Simulation summary

formula	symmetry	functional	magnetic moment [μB per atom]
Ba<sub>3</sub>Ge<sub>4</sub>P<sub>6</sub>	P2<sub>1</sub>/m, monoclinic	r2SCAN	0.00
MnRu3Si8	P4/mmm	r2SCAN	0.03